Calculated properties

With r²SCAN, we obtain for the (101) surface of TlCuMg17Cd5S24 (P1) a surface energy of 0.61 J/m2.
With r2SCAN+rVV10, we obtain for V_S[0] in SrPb2S3 (C2/m) a change in net magnetic moment per vacancy of 0.00 μ_B.